Calculated properties

Q: What does HSE06 give for monoclinic tungsten trioxide (P21/c, #14) (+3% uniaxial strain parallel to [010]) (remark: doubtful: the cells may differ in a second way, such as a distortion that only some of them made, so their differences needn't come from the stated change; without LO-TO splitting)?
A: The highest phonon wavenumber at q = 0 (without LO–TO splitting) is 1112 cm^-1.